First-principles data

Calculations on V4OF11 [P1] with r2SCAN+U yield a field gradient Vzz (O) of -0.72 ×10²¹ V/m², a field gradient's asymmetry (O) of 0.69, a quadrupole coupling size (O) of 0.444 MHz and a highest NQR line (O) of 0.124 MHz.
Calculations on Cu(IO3)(OH) [Pnma] with r2SCAN+rVV10 yield a field gradient Vzz (Cu) of -12.1 ×10²¹ V/m², a field gradient's asymmetry (Cu) of 0.14, a quadrupole coupling size (Cu) of 64.1 MHz, a highest NQR line (Cu) of 32.2 MHz, a field gradient Vzz (H) of 3.39 ×10²¹ V/m² and a field gradient's asymmetry (H) of 0.06.
With r2SCAN+rVV10, we obtain for Na3Ac2PuSe6 [C2/m] a field gradient Vzz (Ac) of 9.51 ×10²¹ V/m² and a field gradient's asymmetry (Ac) of 0.09.
Calculations on ZnSn4Sb5 [R3m] with r2SCAN+rVV10 yield a field gradient Vzz (Zn) of 7.71 ×10²¹ V/m², a field gradient's asymmetry (Zn) of 0.00, a quadrupole coupling size (Zn) of 22.8 MHz and a highest NQR line (Zn) of 6.83 MHz.
With r2SCAN, we obtain for CaPd4Ag [F-43m] a field gradient Vzz (Ca) of 0.00 ×10²¹ V/m², a field gradient Vzz (Pd) of -3.85 ×10²¹ V/m², a field gradient's asymmetry (Pd) of 0.00, a quadrupole coupling size (Pd) of 61.5 MHz, a highest NQR line (Pd) of 18.4 MHz and a field gradient Vzz (Ag) of 0.00 ×10²¹ V/m².
With r2SCAN, we obtain for Cs3AgSi4 [Pmmn] a field gradient Vzz (Ag) of -20.2 ×10²¹ V/m² and a field gradient's asymmetry (Ag) of 0.08.
Calculations on Y5ZnS4 [I4/m] with r2SCAN yield a field gradient Vzz (Zn) of -0.92 ×10²¹ V/m², a field gradient's asymmetry (Zn) of 0.00, a quadrupole coupling size (Zn) of 2.73 MHz, a highest NQR line (Zn) of 0.818 MHz, a field gradient Vzz (S) of -0.95 ×10²¹ V/m² and a field gradient's asymmetry (S) of 0.77.
Calculations on CaAc2NpO6 [P21/c] with r2SCAN+U yield a field gradient Vzz (Ca) of 1.28 ×10²¹ V/m², a field gradient's asymmetry (Ca) of 0.15, a quadrupole coupling size (Ca) of 1.26 MHz, a highest NQR line (Ca) of 0.269 MHz, a field gradient Vzz (Ac) of -32.1 ×10²¹ V/m² and a field gradient's asymmetry (Ac) of 0.64.
With r2SCAN+rVV10, we obtain for KSbBr6 [P42/m] a field gradient Vzz (K) of 0.141 ×10²¹ V/m², a field gradient's asymmetry (K) of 0.00, a quadrupole coupling size (K) of 0.205 MHz, a highest NQR line (K) of 0.103 MHz, a field gradient Vzz (Sb) of 2.44 ×10²¹ V/m² and a field gradient's asymmetry (Sb) of 0.06.
With r2SCAN, we obtain for ScOsH5 [Cmcm] a field gradient Vzz (Sc) of -2.12 ×10²¹ V/m², a field gradient's asymmetry (Sc) of 0.05, a quadrupole coupling size (Sc) of 11.3 MHz and a highest NQR line (Sc) of 2.41 MHz.
With r2SCAN+rVV10, we obtain for C41H35FeNP2 [P1] a field gradient Vzz (N) of -7.28 ×10²¹ V/m², a field gradient's asymmetry (N) of 0.36, a quadrupole coupling size (N) of 3.60 MHz, a highest NQR line (N) of 3.02 MHz, a field gradient Vzz (Fe) of 7.43 ×10²¹ V/m² and a field gradient's asymmetry (Fe) of 0.53.
With r2SCAN, we obtain for Sr2Ir2Ge2B [C2/m] a field gradient Vzz (Sr) of 2.69 ×10²¹ V/m², a field gradient's asymmetry (Sr) of 0.21, a quadrupole coupling size (Sr) of 19.8 MHz, a highest NQR line (Sr) of 3.29 MHz, a field gradient Vzz (Ge) of 10.7 ×10²¹ V/m² and a field gradient's asymmetry (Ge) of 0.40.
Calculations on Cu2Zn6Al [C2/m] with r2SCAN yield a field gradient Vzz (Cu) of -1.46 ×10²¹ V/m², a field gradient's asymmetry (Cu) of 0.56, a quadrupole coupling size (Cu) of 7.75 MHz, a highest NQR line (Cu) of 4.07 MHz, a field gradient Vzz (Al) of 5.63 ×10²¹ V/m² and a field gradient's asymmetry (Al) of 0.00.
With r2SCAN+U, we obtain for In3CrF6 [R-3] a field gradient Vzz (In) of 7.67 ×10²¹ V/m², a field gradient's asymmetry (In) of 0.84, a quadrupole coupling size (In) of 143 MHz and a highest NQR line (In) of 22.4 MHz.
With r2SCAN+rVV10, we obtain for SnH5C2PO3 [Cc] a field gradient Vzz (Sn) of -25.6 ×10²¹ V/m², a field gradient's asymmetry (Sn) of 0.19, a field gradient Vzz (P) of -3.11 ×10²¹ V/m² and a field gradient's asymmetry (P) of 0.21.
Calculations on Bi2Po2S [R-3m] with r2SCAN+rVV10 yield a field gradient Vzz (S) of -0.53 ×10²¹ V/m², a field gradient's asymmetry (S) of 0.00, a quadrupole coupling size (S) of 0.898 MHz and a highest NQR line (S) of 0.449 MHz.